Simulation summary

With r2SCAN+rVV10, we obtain for the reaction Mo(PhEt)2 → Mo(PhEt)* + PhEt* (Mo(PhEt)2 = bis(ethylbenzene)molybdenum) at a full inhibitor layer of aniline (bound by aniline → C6H6N* + ½ H2; 4.5 per nm²) on bare TiN(100) slab (slab cell with a surface area of 1.78 nm²) (remark: not checked against measurements; a structure isn't fully relaxed; a surface atom is drawn up, over an unknown barrier; from a constrained structure, not a true saddle; its electronic state is in doubt) a transition-state level, with the zero of energy at the separated reactants of 4.71 eV and a transition-state energy difference between the inhibited and uninhibited surfaces (inhibited − uninhibited, each at its best site) of 4.74 eV.

With ωB97M-V//r2SCAN+rVV10, we obtain for the reaction O-[C4H12NSi]* + HfCp(NMe2)3 → O-Hf(C5H5)(NMe2)2* + [C4H12NSi]NMe2 (HfCp(NMe2)3 = (cyclopentadienyl)tris(dimethylamido)hafnium) at a full inhibitor layer of bis(dimethylamino)dimethylsilane (bound by SiMe2(NMe2)2 + H* → SiC4H12N* + C2H7N; 1.7 per nm²) on amorphous HfO₂ with 6.7 OH per 100 Å² of surface (slab cell with a surface area of 1.19 nm²) (remark: not checked against measurements; a higher saddle may lie on the way; an unconfirmed saddle; one patch of a glass that a learned potential made; other bonds change too) a transition-state level, with the zero of energy at the separated reactants of 0.97 eV and a transition-state energy relative to the adsorbed state of 1.90 eV.

With optB88-vdW//r2SCAN+rVV10, we obtain for the reaction Ru(EtCp)(dmpd) → C14H19Ru* + H* (by C-H scission; Ru(EtCp)(dmpd) = (2,4-dimethylpentadienyl)(ethylcyclopentadienyl)ruthenium) on bare Mo(110) surface (slab cell with a surface area of 1.12 nm²) (remark: r2SCAN+rVV10 missed its lab check on barriers; a lower path may exist) a transition-state level, with the zero of energy at the separated reactants of -2.56 eV.

Calculations on the reaction RuO4 → RuO3* + O* at a full inhibitor layer of butyl(dimethylamino)dimethylsilane (bound by SiMe2(nBu)(NMe2) → SiC8H20N* + ½ H2; 1.9 per nm²) on bare Ru(0001) surface (slab cell with a surface area of 1.57 nm²) with r2SCAN+rVV10 (remark: not checked against measurements; an unconfirmed saddle; the inhibitors move aside, over an unknown barrier) yield a transition-state level, with the zero of energy at the separated reactants of -4.74 eV and a transition-state energy difference between the inhibited and uninhibited surfaces (inhibited − uninhibited, each at its best site) of 0.52 eV.